Relaxed structures from a DFT study of an O vacancy near the interface of amorphous Al2O3 on ZnO(11-20)

They can include metastable forms and reference structures, such as a clean host or a free molecule. Learned potentials proposed many of the starting structures, and made any amorphous part.

A periodic cell (Al100O277Zn128), relaxed in HSE06:
505
Lattice="11.2082 10.4233 0 -11.2082 10.4233 0 0 0 24.4161" pbc="T T T"
Zn 7.54 13.133 0.249
Zn -3.708 13.172 0.263
O -7.267 7.173 0.501
O 3.985 7.173 0.527
O -1.561 1.74 0.577
Zn 3.845 5.173 0.601
O 7.541 10.029 0.613
O -3.651 10.051 0.573
Zn -1.656 10.214 0.581
Zn 9.523 10.195 0.585
O -1.523 12.166 0.588
Zn 3.836 15.59 0.602
O -3.649 4.61 0.715
O 1.873 4.639 0.741
O -3.696 15.097 0.732
O 1.863 15.065 0.742
Zn 1.856 2.631 0.773
O -1.733 7.297 0.821
Zn -3.577 7.934 0.798
Zn 2.03 7.918 0.778
O -9.202 9.828 0.816
O 2.012 9.819 0.814
O -7.426 12.525 0.83
O 3.784 12.501 0.836
Zn 1.862 13.053 0.774
O -1.814 17.738 0.825
Zn 1.989 18.354 0.764
Zn -1.893 5.26 0.91
Zn -7.458 10.512 0.911
Zn 3.762 10.482 0.93
Zn -1.916 15.695 0.917
Zn 7.492 7.883 0.98
Zn -0.869 2.525 2.249
Zn -6.379 7.825 2.249
O -4.482 12.524 2.177
O 6.714 12.527 2.208
O 4.757 4.686 2.278
Zn -4.567 5.214 2.258
O -4.523 7.218 2.344
Zn 5.041 7.77 2.268
O -6.333 9.816 2.325
O -0.821 9.787 2.337
O 4.892 9.771 2.335
O 10.382 9.787 2.332
Zn -10.178 10.419 2.349
Zn 1.039 10.417 2.346
Zn -4.477 10.566 2.283
Zn 6.722 10.584 2.304
Zn -0.855 12.961 2.254
O 4.726 15.088 2.28
Zn -4.581 15.785 2.26
O 1.037 1.988 2.38
O -0.803 4.531 2.357
O 1.131 7.188 2.423
Zn -0.722 7.831 2.415
O 1.046 12.41 2.384
Zn -6.32 13.136 2.377
Zn 4.87 13.12 2.388
O -0.813 14.966 2.352
O 1.101 17.62 2.42
Zn -0.756 18.252 2.398
Zn 1.034 5.235 2.459
Zn 1.029 15.664 2.459
Zn 7.529 7.769 3.778
Zn -3.596 13.081 3.837
O -1.735 1.963 3.927
O -3.619 4.612 3.925
Zn 3.878 5.247 3.948
O -7.303 7.224 3.899
O 3.963 7.226 3.862
O -3.594 9.811 3.888
O 7.601 9.768 3.879
Zn -7.302 10.425 3.949
Zn 3.913 10.402 3.948
O -7.294 12.415 3.931
O -1.738 12.411 3.925
O 3.909 12.394 3.944
Zn 7.617 13.062 3.865
O -3.643 15.065 3.883
Zn 2.029 2.584 3.976
O 2.031 4.57 3.995
Zn -1.743 5.183 3.987
O -1.712 7.167 3.987
Zn -3.581 7.822 3.958
Zn 2.082 7.845 3.997
O -9.178 9.824 3.98
O 2.034 9.816 3.98
Zn -1.726 10.427 3.955
Zn 9.466 10.401 3.953
Zn 2.031 13.006 3.982
O 2.019 14.992 3.997
Zn -1.755 15.614 3.98
Zn 3.871 15.668 3.951
O -1.777 17.598 3.958
Zn 2.035 18.275 4.011
Zn -0.777 2.569 5.543
O 6.718 7.194 5.509
Zn -6.37 7.811 5.547
Zn 4.847 7.807 5.54
Zn -4.492 10.42 5.535
Zn 6.718 10.393 5.53
O -4.488 12.407 5.498
O 6.718 12.381 5.514
Zn -0.778 13 5.545
Zn -4.519 15.634 5.539
O 1.1 1.963 5.599
O -0.772 4.553 5.582
O 4.819 4.585 5.552
Zn -4.518 5.206 5.553
Zn 1.093 5.189 5.619
O -4.504 7.187 5.586
O 1.126 7.173 5.602
Zn -0.755 7.792 5.589
O -6.363 9.79 5.553
O -0.778 9.777 5.572
O 4.843 9.782 5.561
O 10.422 9.771 5.569
Zn -10.126 10.404 5.596
Zn 1.092 10.405 5.595
O 1.096 12.387 5.602
Zn -6.361 13.023 5.558
Zn 4.85 13.014 5.562
O -0.786 14.984 5.573
O 4.818 15 5.552
Zn 1.082 15.614 5.619
O 1.082 17.597 5.606
Zn -0.804 18.211 5.564
O -3.564 4.539 7.147
O -3.557 9.76 7.146
O 7.649 9.752 7.146
Zn -3.549 12.985 7.133
Zn 7.66 12.978 7.14
O -3.57 14.97 7.132
O -1.677 1.929 7.187
Zn 2.047 2.568 7.218
O 2.037 4.55 7.225
Zn -1.691 5.155 7.223
Zn 3.901 5.179 7.191
O -1.684 7.141 7.206
O -7.299 7.162 7.172
O 3.926 7.161 7.166
Zn -3.553 7.781 7.205
Zn 2.05 7.781 7.233
Zn 7.646 7.774 7.158
O -9.173 9.761 7.199
O 2.038 9.762 7.203
Zn -7.302 10.391 7.171
Zn -1.687 10.373 7.224
Zn 3.908 10.393 7.175
Zn 9.518 10.369 7.223
O -7.286 12.375 7.172
O -1.679 12.357 7.186
O 3.92 12.376 7.178
Zn 2.046 12.993 7.22
O 2.031 14.975 7.222
Zn -1.695 15.579 7.222
Zn 3.899 15.603 7.19
O -1.696 17.561 7.199
Zn 2.033 18.203 7.227
Zn -0.733 2.519 8.81
O -0.752 4.502 8.834
O 4.844 4.541 8.806
Zn -4.492 5.156 8.762
O -4.476 7.137 8.847
O 6.737 7.138 8.82
Zn -0.734 7.748 8.816
Zn -6.349 7.769 8.793
Zn 4.865 7.771 8.792
O -6.348 9.746 8.768
O -0.752 9.727 8.847
O 4.86 9.747 8.771
O 10.455 9.726 8.844
Zn 6.738 10.35 8.788
Zn -10.101 10.373 8.828
Zn -4.471 10.353 8.791
Zn 1.109 10.375 8.83
O -4.453 12.339 8.774
O 6.754 12.335 8.78
Zn -0.733 12.942 8.811
Zn -6.319 12.981 8.778
Zn 4.89 12.982 8.782
O -0.755 14.925 8.83
O 4.842 14.966 8.807
Zn -4.491 15.58 8.754
Zn -0.743 18.17 8.806
O 1.151 1.935 8.863
Zn 1.115 5.133 8.869
O 1.139 7.121 8.866
O 1.15 12.359 8.865
Zn 1.113 15.557 8.869
O 1.13 17.545 8.866
O -3.544 4.487 10.33
O -3.544 14.912 10.323
O -1.62 1.829 10.441
Zn 3.917 5.136 10.437
O -7.25 7.119 10.424
O -1.648 7.068 10.421
O 3.963 7.118 10.421
Zn 7.693 7.711 10.446
O -9.16 9.712 10.404
O -3.514 9.68 10.365
O 2.049 9.712 10.407
O 7.694 9.678 10.363
Zn -7.303 10.37 10.372
Zn 3.905 10.372 10.374
O -1.62 12.253 10.442
O -7.217 12.357 10.4
O 3.99 12.359 10.404
Zn -3.482 12.929 10.373
Zn 7.726 12.928 10.377
Zn 3.916 15.559 10.439
O -1.65 17.491 10.416
Zn 2.117 2.536 10.487
O 2.045 4.531 10.493
Zn -1.667 5.072 10.493
Zn -3.514 7.712 10.464
Zn 2.092 7.746 10.465
Zn 9.571 10.254 10.549
Zn 2.117 12.961 10.488
O 2.043 14.955 10.493
Zn -1.667 15.496 10.492
Zn 2.088 18.169 10.463
Zn -1.636 10.255 10.551
O -6.282 9.727 11.929
O 4.926 9.727 11.931
Zn -0.578 2.364 12.02
Zn -4.404 5.077 12.011
O -4.41 12.254 12.044
O 6.797 12.254 12.046
Zn -0.577 12.787 12.021
Zn -4.402 15.501 12.006
O 1.307 1.785 12.146
O -0.683 4.342 12.08
Zn -0.745 7.608 12.084
Zn -6.334 7.733 12.067
Zn 4.876 7.734 12.066
Zn -10.008 10.234 12.149
Zn -4.393 10.221 12.069
Zn 6.816 10.221 12.066
O 1.307 12.208 12.147
Zn -6.319 12.912 12.077
Zn 4.888 12.913 12.08
O -0.682 14.766 12.078
O -6.31 14.937 12.091
O 4.897 14.937 12.094
Zn -0.747 18.032 12.079
Zn 1.158 5.085 12.227
O -4.474 7.063 12.239
O 6.736 7.064 12.23
O 1.222 7.151 12.236
O -0.687 9.592 12.211
Zn 1.201 10.234 12.152
Zn 1.158 15.51 12.227
O 1.22 17.575 12.235
O -0.687 20.015 12.208
O -3.194 4.12 13.132
O -3.193 14.544 13.127
O -1.985 6.499 13.203
O -3.136 9.25 13.189
O 8.072 9.252 13.186
O -8.541 9.402 13.215
O 2.667 9.402 13.218
O -1.985 16.922 13.198
O 2.468 4.166 13.396
O 3.752 6.775 13.405
O -7.479 12.021 13.379
O -1.904 11.95 13.422
O 3.728 12.02 13.382
O 9.304 11.951 13.422
Al -3.446 12.865 13.433
Al 7.761 12.865 13.436
O 2.467 14.589 13.397
O 3.75 17.198 13.406
Al -7.055 10.316 13.509
Al 4.154 10.315 13.511
Al -1.546 4.814 13.646
Al 4.003 5.02 13.6
Al -3.349 7.551 13.584
Al 7.859 7.552 13.577
Al 2.288 7.751 13.585
Al -1.546 15.237 13.644
Al 4.002 15.443 13.604
Al 2.287 18.175 13.582
Al 2.18 2.392 13.757
Al 2.179 12.815 13.758
Al -1.621 9.935 13.909
Al 9.587 9.935 13.905
O 0.211 5.542 14.349
O 0.21 15.964 14.347
O 0.571 2.868 14.362
O 0.569 13.29 14.362
O -5.679 9.982 14.47
O 5.529 9.98 14.472
O -0.118 0.258 14.613
O -0.118 10.681 14.616
Al -0.817 1.945 14.848
O -1.275 8.331 14.836
O -4.419 12.421 14.823
Al -0.818 12.367 14.849
O 6.79 12.419 14.826
O -1.272 18.754 14.83
O -6.291 14.634 14.856
O 4.915 14.632 14.859
O -1.689 3.702 15.078
O 1.354 8.115 15.089
O -1.692 14.125 15.076
O 1.356 18.538 15.088
Al -0.068 7.063 15.154
Al -0.067 17.486 15.152
Al 1.281 4.342 15.296
O -3.689 7.313 15.333
O 7.521 7.317 15.328
Al 1.279 14.764 15.296
Al -4.423 10.69 15.388
Al 6.786 10.688 15.39
O -2.66 10.382 15.52
O 8.548 10.379 15.519
O 2.744 5.547 15.7
Al -10.228 9.852 15.711
Al 0.98 9.851 15.715
O -8.798 10.793 15.73
O 2.411 10.788 15.737
O 2.743 15.968 15.701
O 2.511 2.986 15.779
O 2.508 13.407 15.781
Al -5.059 13.638 15.953
Al 6.147 13.634 15.957
Al 3.779 4.148 16.256
O -4.353 4.847 16.262
O -6.231 7.697 16.338
O 4.979 7.698 16.338
Al -2.238 7.803 16.275
Al 3.776 14.568 16.259
O -4.351 15.275 16.258
Al -2.236 18.231 16.27
Al -4.898 6.521 16.433
Al 6.313 6.525 16.428
O -1.078 1.823 16.608
O -0.913 6.656 16.642
O -1.079 12.247 16.61
O -0.914 17.081 16.639
Al -1.236 3.58 16.78
Al -1.239 14.004 16.779
O 0.357 4.375 16.867
Al -8.054 11.931 16.86
Al 3.154 11.927 16.866
O -6.563 13.105 16.932
O 4.642 13.102 16.933
O 0.354 14.8 16.866
Al 3.442 6.736 16.982
Al 3.44 17.157 16.982
O -4.875 10.495 17.072
O 6.335 10.489 17.074
Al -1.76 10.613 17.086
Al 9.448 10.613 17.084
O -0.126 9.734 17.213
O -0.127 20.155 17.206
O -3.944 13.167 17.357
O 7.258 13.162 17.362
O 4.531 5.36 17.477
O 4.531 15.783 17.479
Al -6.189 9.122 17.619
Al 5.022 9.123 17.623
O 1.726 6.812 17.725
O -2.511 8.789 17.683
O 8.7 8.788 17.683
O 1.724 17.234 17.723
O -7.277 10.489 17.846
Al -3.795 4.56 17.919
O 3.936 10.49 17.853
Al -3.793 14.99 17.916
Al 0.18 5.91 17.979
O -4.012 6.572 18.007
Al 0.178 16.331 17.979
O -4.011 16.996 18.003
O -2.027 4.423 18.142
O -2.025 14.848 18.144
Al -4.185 11.68 18.228
Al 7.021 11.674 18.234
O -7.349 7.899 18.4
O 3.863 7.898 18.401
O -9.054 12.035 18.447
O 2.156 12.031 18.454
O -2.533 11.161 18.622
O 8.676 11.159 18.619
O 2.77 4.16 18.902
Al -3.629 8.079 18.87
Al 7.581 8.079 18.87
Al -0.11 9.04 18.865
O 2.77 14.582 18.898
Al -0.117 19.456 18.857
Al 4.497 4.489 19.04
Al 4.494 14.913 19.044
Al 1.32 3.058 19.127
O -0.519 7.318 19.127
Al 2.347 7.657 19.142
O -5.075 9.092 19.137
O 6.137 9.092 19.143
Al 1.324 13.477 19.13
O -0.524 17.733 19.127
Al 2.343 18.081 19.14
Al -8.381 10.563 19.185
Al 2.835 10.562 19.195
O -4.955 14.59 19.234
O 6.249 14.586 19.238
O -9.586 9.252 19.294
O 1.628 9.251 19.303
O -0.343 2.39 19.373
O 0.373 4.753 19.396
O -0.341 12.812 19.377
O 0.379 15.173 19.396
Al -1.247 3.951 19.734
Al -1.242 14.373 19.734
O -4.92 11.894 19.915
O 6.293 11.885 19.926
Al -1.526 11.691 20.087
Al 9.683 11.688 20.083
O -0.821 9.958 20.202
O 10.381 9.953 20.191
O -2.567 2.778 20.305
O -2.565 13.203 20.314
Al 5.728 10.242 20.448
Al -5.488 10.252 20.433
O 2.182 6.649 20.489
O -3.059 7.728 20.493
O 8.148 7.727 20.491
Al 6.969 13.549 20.514
Al -4.24 13.552 20.508
O 2.172 17.076 20.488
Al -1.41 6.961 20.64
O -7.292 10.306 20.643
Al -1.415 17.384 20.644
Al 2.336 4.814 20.685
O 3.923 10.299 20.654
Al 2.326 15.242 20.683
O 4.198 4.739 20.786
O 4.188 15.165 20.789
O 1.756 3.056 20.897
O -1.742 5.234 20.892
O 1.762 13.48 20.899
O -1.728 15.651 20.898
O -4.332 4.367 21.804
O -0.175 7.618 21.768
O -4.572 9.649 21.821
O 6.638 9.632 21.843
O -4.325 14.794 21.799
O -0.184 18.067 21.764
O -1.072 1.176 21.966
Al -0.329 9.952 21.96
O -9.827 10.579 22.02
O 1.389 10.585 22.028
O -1.074 11.614 21.975
Al -0.336 20.353 21.951
Al 5.296 5.078 22.101
O -5.749 6.832 22.144
O 5.47 6.837 22.148
Al 1.61 7.109 22.139
Al -4.11 7.78 22.103
Al 7.11 7.776 22.118
Al 5.289 15.496 22.104
Al 1.592 17.538 22.136
Al 1.64 1.957 22.207
Al 1.654 12.386 22.214
Al -8.068 10.112 22.322
Al 3.149 10.108 22.335
O 1.844 5.291 22.374
O 1.824 15.723 22.373
Al -2.556 4.945 22.486
O -8.275 8.277 22.526
O 2.949 8.272 22.535
Al -2.555 15.364 22.484
O -7.91 11.993 22.711
O 3.311 11.988 22.717
O -2.734 6.785 22.774
O -2.72 17.203 22.754
O -2.403 3.318 23.107
O -2.424 13.747 23.149
Al -1.088 2.263 23.368
Al -6.63 7.925 23.393
Al 4.596 7.918 23.408
O -1.04 9.229 23.427
Al -1.088 12.7 23.38
O -1.059 19.654 23.428
O 0.675 2.721 23.51
Al -0.977 7.371 23.538
O 0.68 13.157 23.507
O -6.573 14.589 23.491
O 4.632 14.579 23.497
Al -1.02 17.802 23.546
O -0.888 5.341 23.585
O -6.691 9.811 23.558
O 4.533 9.799 23.572
Al 6.372 10.144 23.613
Al -4.847 10.163 23.587
O -5.087 11.998 23.621
O 6.135 11.982 23.637
O -0.905 15.761 23.6
Al -6.657 12.815 23.655
Al 4.565 12.802 23.669
Al 0.859 5.141 23.78
O 6.413 8.222 23.822
O -4.82 8.251 23.787
Al 0.844 15.566 23.783
O 0.89 7.018 23.913
O 0.856 17.445 23.912
